Simulation summary

formula & symmetry & theory & max. longitudinal piezo coefficient e [C m⁻²] & piezoelectric coefficient d$_{33}$ maximized over crystal orientation [pC/N] & max. piezo charge constant d (shear mode) [pC/N] & unsigned hydrostatic piezo coefficient d$_h$ [pC/N] & largest longitudinal open-circuit electric field per unit uniaxial stress [mV m/N] & largest squared thickness coupling factor [%] \\
\hline
GaAs & - & DFT (r2SCAN) & 0.28 & 2.3 & 4.0 & 0.0 & 19.0 & 0.4 \\
RbZnBe$_3$F$_9$ & P-6c2, No. 188 & DFT (r2SCAN) & 0.08 & 1.5 & 3.0 & 0.0 & 39.9 & 0.2 \\
chalcopyrite AgInS2 & I-42d & DFT (r2SCAN) & 0.38 & 8.8 & 16.8 & 0.0 & 96.5 & 1.8 \\
RhAsS & P2$_1$3, No. 198 & DFT (r2SCAN) & 0.15 & 0.9 & 1.6 & 0.0 & 5.1 & 0.0 \\